Compound & Space group & Case & Functional & Remark & Result \\
\hline
interstitial H in amorphous In-Ga-Zn oxide (In:Ga:Zn = 2:1:2) & - & charge -1, as a hydroxyl whose O is bonded to In at 2.12 Å, In at 2.17 Å, with the next O 2.47 Å from H & DFT-r2SCAN & a learned potential made the glass; this method's wavenumbers just missed their lab check & harmonic vibrational frequency of the O-H stretch 3682 cm^-1; d_O-H 0.970 Å; net Bader charge of H 0.58 e \\
planar-constrained hexagonal h-AlN with 25% of the cations replaced by Yb & - & σ = 0, single SQS configuration, Al₃₆Yb₁₂N₄₈ & r²SCAN+rVV10 & - & cell volume per cation 22.55 Å3; c-to-a ratio 1.281 \\
monoclinic HfO₂ & - & Re incorporated on the Hf sublattice, spin state with total moment 1 μB for defect charge -2 and 0 μB for defect charge -3, metastable form of the defect at charge -2 & DD-r²SCAN & one charge is never the lowest (negative U); the host also self-traps holes; such values missed their lab check & Eem^vert (h⁺ capture, initial q = -3) 4.47 eV; E_abs for hole photoemission to the valence band from q = -2 (vertical) 6.29 eV \\
α-quartz SiO₂ & - & Au incorporated on the Si sublattice & DFT-HSE06 & this charge state isn't settled & closest gold–oxygen distance, charge state +2 1.92 Å; off-center displacement of Au (charge state +2) 1.70 Å; closest gold–oxygen distance, charge state 0 1.92 Å; off-center displacement of Au (charge state 0) 0.20 Å; closest gold–oxygen distance, charge state -1 1.94 Å; off-center displacement of Au (charge state -1) 0.11 Å \\
gaseous IrBr4⁺ & - & singlet, cation of: iridium tetrabromide & B2GP-PLYP-D3(BJ)//ωB97X-D3(BJ) & - & E(triplet) − E(singlet) 0.49 eV \\
gas-phase dissociative electron attachment e⁻ + IrCp(CO)(py) → IrCp(py)⁻ (rearranged) + CO & - & py: pyridine & PBE0-D3(BJ)//ωB97X-D3(BJ) & not checked against measurements & thermodynamic threshold energy at 0 K 1.29 eV \\
adsorbate-free Cu (111) facet & - & P atom (bonded to 3 Cl, and to Cu of the surface) of intact adsorbed PCl3, coverage 1.14 × 10¹⁴ cm⁻² & PBEsol ΔSCF on r²SCAN+rVV10 geometries & its lab check passed, but had no case like this; at best metastable, as a reacted form is lower & P 2p3/2 binding energy (referenced to the Fermi level, calibrated to one measured line) 132.24 eV \\
cubic Y₂O₃ & Ia3̄, #206 & O vacancy, charge +1, spin 1/2, about C1 symmetry, nucleus: Y with 5 O at 2.17 to 2.27 Å, 4.23 Å from the atom with the most spin & r²SCAN on HSE06 geometries & - & ∫(ρ↑ − ρ↓) dV over the atom's Voronoi cell 0.172 electrons \\
4H-SiC & - & Te incorporated on the C sublattice, polytype 4H, cubic (k) C site, charge state +2, N_def = 1E20 cm^-3, temperature 300 K, RTA solution, carrier scattering of phonons omitted & PBEsol (partly with r²SCAN force constants) + T-matrix and Boltzmann transport & the same calculation in r2SCAN missed its lab check on dopants that give free carriers; the defect's scattering is probably a little low; from a small supercell, whose images affect the defect strongly & phonon frequency f_50 at 50% of the accumulated κph 2.6 THz; MFP at the 50% point of the phonon thermal conductivity accumulation function 240 nm \\
amorphous BN with sp² bonding & - & one Cl2 molecule, most stable location in one simulation box, center-to-nearest-atom distance in undisturbed glass: 3.2 Å, shortest contact: Cl···N 2.85 Å & rev-vdW-DF2 on r²SCAN+rVV10 geometries & not checked against measurements; the glass is a bond-switching model; for the intact gas, which may also react with the glass & E(host + dissolved gas) − E(host) − E(free gas) -0.82 eV \\
bare Si(100), with buckled dimers (p(2×2)) & - & Si atom (in Cl3Si; bonded to 3 Cl, and to Si of the surface) of reacted SiCl4 (split into Cl3Si (on Si) and Cl (on Si)), coverage 0.85 per nm² & r²SCAN ΔSCF on r²SCAN+rVV10 geometries & not checked against measurements; other products may be lower & ΔEB(Si 2p3/2) relative to Si bound to 4 Cl in SiCl₄(g) -2.83 eV; initial-state component of the Si 2p3/2 binding energy shift with respect to Si coordinated by 4 Cl atoms in gaseous SiCl₄ -0.78 eV; final-state term of ΔBE(Si 2p3/2) vs. gas-phase SiCl₄ (reference Si bonded to 4 Cl) -2.05 eV \\
one Cl atom replacing one O atom in amorphous In-Ga-Zn oxide (In:Ga:Zn atomic ratio 1:4:1) & - & O site, d(Ga–O) = 1.88, 1.89, 2.00 Å in the defect-free cell, EF = E_CBM, chemical potentials from ½Cl₂ and ½O₂ & HSE06 (relaxed in HSE06) & a learned potential made the glass; not checked against measurements; one site in one model; may include the glass's own relaxation; the ion has left its site, so it's more like an interstitial near a neutral vacancy; includes a lasting rearrangement of the glass & E_form, charge state -1 3.15 eV \\
aqueous cleavage of the Si-O bond of Si(OH)2-O in the ring Si(OH)2O(SiH2O)3 (a cluster model of SiO2) by water (helped by H3PO4) & - & explicit solvation by 3 further H2O, 1 mol dm⁻³ etchant, by an associative mechanism & PBE0-D3(BJ)/SMD//B3LYP-D4 & this method missed its lab check; in ωB97M-V/SMD it lies below a neighboring minimum, so is no barrier from that side & Gibbs energy of activation for TS1 measured from the separated reactants (Si-O formation and H transfer, 25 °C) 78.7 kJ mol⁻¹; G(TS2) − G(separated reactants) for H transfer at 25 °C 84.5 kJ mol⁻¹ \\
zinc blende BP & F4̄3m, #216 & Al interstitial, charge state +3, free-carrier scattering neglected, defect concentration 1 × 10²⁰ cm⁻³ & HSE06 (partly with r²SCAN force constants) + T-matrix and Boltzmann transport & the same calculation in r2SCAN missed its lab check on dopants that give free carriers; from a small supercell, whose images affect the defect strongly & phonon thermal conductivity degradation (T = 300 K) 51 %; increase in thermal resistivity at 300 K 2.0 m K/kW \\
unmodified β-Ga₂O₃(010) surface & - & reaction Ga* + 3 HCl(g) + pyridine(g) → Ga vacancy holding 3 H + GaCl3(py)(g) (py = pyridine) at a top Ga atom (originally bonded to 3 O), 1.37 nm^2 surface supercell & rev-vdW-DF2//r²SCAN+rVV10 & not checked against measurements; the surface is metastable, as it has a lower form & overall ΔE per removed atom -5.14 eV \\
Cl substituting for Ir at the Σ3 (111)[11̄0] symmetric tilt grain boundary in IrAl with the CsCl structure & - & solute at the most compressed Ir site of the GB, 1 atom per 0.62 nm² & DFT-r2SCAN & not checked against measurements; the solute relaxes over 1 Å off that site & E_seg relative to a substitutional site in bulk IrAl (negative if bound) -1.21 eV \\
cleavage of the Ge–H bond in the SiGe cluster model Ge(SiH₃)₂(OH)-H by aqueous F⁻ & - & explicit solvation by 3 further H2O, 1 mol dm⁻³ etchant, by an associative mechanism & r²SCAN-D4/SMD//B3LYP-D4 & this method missed its lab check; ωB97M-V's barriers for Ge and SiGe are far above those from measured etch rates & Gibbs free energy barrier at 25 °C (largest rise from the reactants or any preceding minimum) 121.8 kJ mol⁻¹; log10 of the Eyring rate constant per bond (s⁻¹) at 25 °C and 1 M etchant -8.5 \\
loss of one H atom from adsorbed HCOOH to the Mo(110) surface, leaving HCOO* and H*, at an oxygen precoverage of 10.7 atoms per nm² & - & cell cross-section 1.12 nm^2 & harmonic transition-state theory on optB88-vdW//rev-vdW-DF2 & the same calculation in rev-vdW-DF2 missed its lab check on clean surfaces' barriers; the layer rearranges into a lower form than its reference; the layer has a lower arrangement that the search missed; counts from the reactant's rearranged layer; the top may be too high, as its layer is in a higher form than the reactant's & log10(k1/s⁻¹), forward step, T = 200 °C 3.6; log10(k1/s⁻¹), forward step, T = 300 °C 5.2; log10(k1/s⁻¹), forward step, T = 400 °C 6.4; common logarithm of the rate constant of the back reaction in s⁻¹ per site, at 300 °C and unit coverages -4.9 \\
reaction WH2(cyclo[CCHCHCHCH])(Cp)* → WH2(Cp)* + cyclo[CCHCHCHCH]* on W(110) & - & - & optB88-vdW//rev-vdW-DF2 & the same calculation in rev-vdW-DF2 missed its lab check & activation barrier relative to the adsorbed reactant 1.13 eV \\
interface model of orthorhombic HfO₂(100) on a-Al₂O₃ & - & Hf atom (bonded to 7 O at 2.04 to 2.26 Å; 6.4 Å into the orthorhombic HfO2 from the interface) in a stack & DFT-HSE06 & one small model of the interface & net charge on Hf from ground-state IAO population analysis 1.55 e \\
amorphous Ga-Zn oxide (Ga:Zn = 5:1) & - & O atom (bonded to 2 Ga and 1 Zn; 3.14 Å from the defect) at an O vacancy (charge 0; the missing O was bonded to 3 Ga; nearest metals Ga at 1.5 Å, Ga at 1.9 Å, Ga at 2.5 Å, Ga at 3.1 Å and Ga at 3.5 Å) & DFT-r2SCAN & such values missed their lab check; a learned potential made the glass & ¹⁷O quadrupole coupling C_Q (eQV_zz/h) 2.09 MHz; EFG asymmetry parameter η 0.84 \\
an isolated pair of neutral Li and Rh atoms & - & lowest electronic state found, relative to the separate atoms & scalar-relativistic ωB97M-V & not checked against measurements & V(r = 0.35 Å) 807.6 eV; V(r = 0.4 Å) 565.8 eV; V(r = 0.45 Å) 404.4 eV; V(r = 0.5 Å) 295.1 eV; V(r = 0.6 Å) 166.1 eV; V(r = 0.7 Å) 98.27 eV \\
ferroelectric LiTaO3 & R3c & Zn on Li's site & DD-RSH-CAM & a further charge may be stable; this method missed its lab check & most positive thermodynamically stable charge state 1 e; lowest stable defect charge state 0.00 e \\
reaction C₂H₄(g) → 2 CH₂(g) & - & parent molecule: ethylene & PBE0-D3(BJ)//ωB97X-D3(BJ) & not checked against measurements & D_0 7.22 eV \\